First-principles data

dissociation of adsorbed SiHC(CH₃)(NCH₃)₂ into adsorbed SiC(CH₃)(NCH₃)₂ and H on Ni(111) by harmonic transition-state theory on RPBE//rev-vdW-DF2 (remark: the saddle is mainly another motion than the bond's breaking; further bonds break past the saddle) => log10 of the rate constant of the forward reaction in s⁻¹ at 200 °C 11.7, log10 of the rate constant of the forward reaction in s⁻¹ at 300 °C 11.9, log10 of the rate constant of the forward reaction in s⁻¹ at 400 °C 12.1, log₁₀(k_−1/s⁻¹), reverse step, per site with θ = 1 for each reacting adsorbate, T = 300 °C 11.1
reaction Si2Cl6* → 2 SiCl3* on Ni-terminated δ-Ni2Si(100) (axes b < a < c) precovered with 3.8 CO per nm², 1.05 nm² cell by optB88-vdW//rev-vdW-DF2 (remark: the same calculation in rev-vdW-DF2 missed its lab check on clean surfaces' barriers; the layer rearranges into a higher form than its reference, and a lower one may exist; DFT didn't follow the whole path; it binds differently on the clean surface; the clean surface's value is doubtful) => transition-state energy relative to that on the clean surface, both referenced to the gas phase 1.17 eV
As DB (backed by 2 Ga + 1 In) near the Al₂O₃/In₀.₅Ga₀.₅As(110) interface, 1.0 Å into the In0.5Ga0.5As from interface 1, the upper (110) face of In0.5Ga0.5As against Al2O3, total charge 0, reaction: among the atoms of As• + HF, a step that breaks As-H and forms As-H by HISS + transition-state theory with a kT/h prefactor (remark: one path at one site in one model; a more direct path may be much lower; not checked against measurements) => decadic logarithm of the ZPVE-corrected rate constant of the reverse reaction in s⁻¹ at 125 °C -17.3, decadic logarithm of the ZPVE-corrected rate constant of the reverse reaction in s⁻¹ at 400 °C -4.7
zinc-blende InP (space group F-43m), In on P's site, net spin 0 μB at charge +4 and 1 μB at charge +3 by HISS + one-dimensional multiphonon theory with HSE06 coupling (remark: one charge is never the lowest (negative U); the carrier changes its orbital on the way; from an extrapolated curve; other routes probably dominate; such values missed their lab check badly, and real capture can be far faster) => electron-capture cross section of the +4 charge state at room temperature, direct multiphonon process 1.1e-21 cm²
cubic Si (space group Fd3̄m), substitutional S on the Si site at the 30° Shockley partial dislocation, Burgers vector 1/6⟨112⟩, line along ⟨110⟩, glide plane (111), core structure: glide set, with its core atoms paired along the line, one defect per 15.4 Å of line by HSE06 on r²SCAN geometries (remark: the same calculation in r2SCAN missed its lab check) => segregation energy to the dislocation with EF at VBM + 0.16 eV, sign chosen so that positive means attraction 0.27 eV, segregation energy to the dislocation with EF at VBM + 1.11 eV, sign chosen so that positive means attraction 1.42 eV
α-Ge, substitutional Cr impurity (Cr_Ge), at the measured lattice, charge -1, spin 3/2, about C3v symmetry, nucleus: Ge with 4 Ge at 2.43 to 2.45 Å, 6.12 Å from the atom with the most spin, mean of 3 alike by PBEsol on HSE06 geometries (remark: may be spin-contaminated; sensitive to the k-mesh) => ∫(ρ↑ − ρ↓) dV over the atom's Voronoi cell 0.005 electrons
aqueous Al-N scission with H₃PO₄ as the etching species (Al(NH₂)₂(NH₃)-NHAl(NH₂)₂(NH₃) cluster for AlN), 3 further explicit waters, etchant at 1 mol/L, a path on which the metal first binds the new group by PBE0-D3(BJ)/SMD//B3LYP-D4 (remark: this method missed its lab check; the change with temperature is unreliable; the metal has fewer neighbors than in many solids, so may react far more easily than its film; the metal may hold too few waters; ωB97M-V's barriers on metals are below measured ones; forms with a further bridge, which can be much lower, were left out) => log10 k (Eyring, per bond, k in s⁻¹, 80 °C, 1 M etchant) 5.4, log10 k (Eyring, per bond, k in s⁻¹, 160 °C, 1 M etchant) 6.9
the reaction RhCl(CO)2* → RhCl(CO)* + CO* on Si-terminated MnP-type RhSi(011) (axes b < a < c) precovered with 7.6 CH3 per nm², 1.58 nm² cell by harmonic transition-state theory on r²SCAN+rVV10//rev-vdW-DF2 (remark: the same calculation in rev-vdW-DF2 missed its lab check on clean surfaces' barriers; the layer rearranges into a higher form than its reference, and a lower one may exist; the search may have missed a lower arrangement of the layer; the barrier may be far too high, as the top wasn't joined to the reactant; no saddle, as the path falls straight to the products; may be too fast, as any rise to the separated fragments isn't counted) => log10 of the reactive sticking probability at 300 °C, assuming no blocking by the layer 0.0
(101)-oriented alpha-cristobalite SiO₂ with 4.9 Q3 Si-OH surface sites per nm², band of the Si-O stretch of OH bonded to Hf and Si (one mode per cell) at the reacting site after the step O-HfCl2(OH)* + H2O → O-HfCl(OH)2* + HCl (earlier: HfCl4 binds at O-H and loses Cl as HCl, then H2O replaces the grafted group's Cl with OH, releasing HCl), 1.6 nm² cell by r²SCAN+rVV10 (remark: such values missed their lab check in r2SCAN+rVV10; the product may have lower forms) => ν̃_harm 839 cm^-1
hydrogen solute at the Σ11[11̄0](113) symmetrical tilt grain boundary in face-centered cubic gold, one solute atom per 0.71 nm² by RPBE (remark: only its sign in r2SCAN was checked against measurements) => change in Griffith work of interfacial separation per solute atom (Rice-Wang, negative if embrittling), solute at the energetically preferred site on either fracture surface -0.60 eV
Ga vacancy near the interface of an Al₂SiO₅ layer on a GaN(0001) substrate, 3.5 Å into the GaN from interface 1, the Ga face, (0001), of GaN against Al2SiO5, at a site bonded to 4 N by TASK (remark: one site in one model; a metastable level in HSE06; the same calculation in HSE06 missed its lab check) => energy of the 0/-1 transition level relative to the valence-band edge of GaN 0.98 eV, energy of the -1/-2 transition level relative to the valence-band edge of GaN 1.36 eV
amorphous InGaO_x (In/Ga = 3/1), O atom (bonded to 4 In at 2.13 to 2.42 Å), defect-free, quenched sample 7 by HSE06 on r²SCAN geometries (remark: such values missed their lab check; a learned potential made the glass) => NQCC C_Q for ¹⁷O 2.56 MHz
Si2N2O (space group Cmc21), Ag migration by the interstitial mechanism, path: the lowest for long-range travel along one line, charge +1 by r2SCAN (remark: not checked against measurements) => minimum eigenvalue of ΔPij = Pij(saddle) − ⟨Pij(ground state)⟩, averaged over orientations, P being the elastic dipole tensor (positive for expansion) 0.9 eV, middle principal value of the elastic dipole difference between the transition state and the orientational average of the ground state, positive for expansion 2.0 eV, largest eigenvalue of ΔPij = Pij(saddle) − ⟨Pij(ground state)⟩ averaged over orientations (positive for lattice expansion) 9.6 eV
β-Ga2O3 (space group C2/m), Hf on Ga's site next to Zn on Ga's site, charge +1, spin 1/2, on the Ga site with 4 O at a mean 1.84 Å and the Ga site with 6 O at a mean 2.00 Å, about C1 symmetry, nucleus: Hf with 6 O at 1.97 to 2.18 Å, part of the defect, 4.7 Å from the atom with the most spin by DD-PBE0 on HSE06 geometries (remark: the isotropic part lacks core polarization) => isotropic component of the ¹⁷⁷Hf hyperfine tensor 0.04 MHz, ¹⁷⁷Hf dipolar HFC A_dip (A∥ = A_iso + 2A_dip) 0.07 MHz
pristine GaAs(110), surface Ga atom (bonded to 3 As, and to N of the adsorbate; 0.4 Å below the adsorbate-free surface's top heavy atom) beside intact adsorbed NH3, coverage 0.74 per nm² by HSE06 ΔSCF on r²SCAN+rVV10 geometries (remark: its lab check passed, but had no case like this; its calibration, in a metal, may not carry over) => Ga 2p3/2 core-level binding energy (CLBE, from the surface's pre-adsorption vacuum level, aligned to one measured peak) 1121.92 eV
Ir(111), with a quarter layer of O in fcc hollows (2×2), W atom (in Cl3OW; bonded to O and 3 Cl, and to O and Ir of the surface) of reacted WOCl4 (split into Cl3OW (on Ir and O) and Cl (on Ir)), coverage 0.98 per nm² by r²SCAN on r²SCAN+rVV10 geometries (remark: other products may be lower) => Q_Bader of W (ground state) 2.55 e, Bader charge on W in the core-hole state, including the charge of the hole 2.17 e, increase in the adsorbate's Bader electron population with the core hole (an overestimate of the charge transfer) 1.12
atomic F on the Si-terminated IrSi(011) surface, axes b < a < c, 1.3 F atoms/nm², most stable site by rev-vdW-DF2 (remark: this method missed its lab check on pure metals) => F adsorption energy relative to gas-phase HF − ½ H₂, negative when exothermic -1.63 eV
zero-bias MIM junction of FE HfO₂(111) (Pca2_1) with Ru(0001) on both sides, 6 cation planes thick, hcp Ru strained to fit the film, abrupt single-domain model, polarization counted from cubic fluorite, with 1/2 O added and 1/2 H added for each outermost cation at its top interface, polarized toward the top interface by PBEsol with a finer k-mesh on r²SCAN+rVV10 geometries (remark: the same calculation in HSE06 missed its lab check) => conduction-band offset from the electrode Fermi level (P away from the interface) 1.87 eV, conduction-band offset from the electrode Fermi level (P toward the interface) 2.06 eV, hole Schottky barrier height with polarization pointing away from the interface 2.52 eV, hole injection barrier at the electrode to which the polarization points 2.33 eV
SiH₂CH₃ adsorbate on tetragonal MoSi₂(112) (Si termination) precovered with C₆H₆ at 1.8 nm⁻², 1.65 nm² cell by rev-vdW-DF2 (remark: this method missed its lab check on clean surfaces) => formation energy relative to CH₄(g), SiH₄(g) and H₂(g) -0.46 eV
H incorporated interstitially just under the mixed Ni–Si termination of NiSi(010), axes b < a < c, the most weakly bound atom of an adsorbed layer of 10.4 H atoms/nm² (6 per cell), with the others left on the surface, most stable site 2.15 to 4.3 Å deep by rev-vdW-DF2 (remark: this method missed its lab check on pure metals) => ΔE relative to on-surface H 1.02 eV
bare β-Si3N4(10-10), N atom (bonded to 2 C and Hf; one of 2 alike) of intact adsorbed Hf(NMe2)4, coverage 0.76 per nm² by PBEsol ΔSCF on r²SCAN+rVV10 geometries (remark: its lab check passed, but had no case like this; at best metastable, as a reacted form is lower; a bond of the surface opens) => N 1s core-level binding energy (CLBE, from the surface's pre-adsorption vacuum level, aligned to one measured peak) 404.67 eV, N 1s core-level shift with respect to the substrate line 1.01 eV
α-Al₂O₃ (space group R3̄c), Pt-on-Al substitution (Pt_Al), net spin 2 μB at charge -1 and 1 μB at charge -2 by r2SCAN (remark: one charge is never the lowest (negative U); this method missed its lab check) => (1−/2−) thermodynamic transition level above the valence band edge 5.35 eV, (1−/2−) thermodynamic transition level below the conduction band edge 1.80 eV
slab model of the monoclinic Hf₀.₅Zr₀.₅O₂ (010) surface (P21/c, free-standing, 6 cation layers), Hf and Zr in alternate planes, with 2 × (O replaced by 2 F) on each face per 27 Å² cell by HSE06 on r²SCAN+rVV10 geometries (remark: not checked against measurements) => absolute value of the vacuum-level discontinuity across the film 0.91 eV, Δ(E_vac − E_VBM) relative to the bare film (bulk VBM, mean of the two faces) 0.53 eV
monoclinic AlCu (space group C2/m), H at a vacancy of Cu near Cu on Al's site, replacing one 4i Al atom whose nearest neighbor is Cu at 2.43 Å, cell with β = 125° by PBEsol (remark: not checked against measurements) => ΔEf relative to the most stable H site (Cu-rich limit set by E_f = 0 for a native defect) 0.56 eV, ΔEf relative to the most stable H site (Al-rich limit set by E_f = 0 for a native defect) 1.19 eV, relative formation energy of H (most stable site = 0) at chemical potentials midway between the two limits 0.80 eV